Calculated properties

formula  space group  theory  shear elastic modulus [GPa]  Young's modulus [GPa]
VMnBe4  F-43m  DFT (r2SCAN)  165  340
PdBaSi3  I4mm, #107  DFT (r2SCAN)  47  119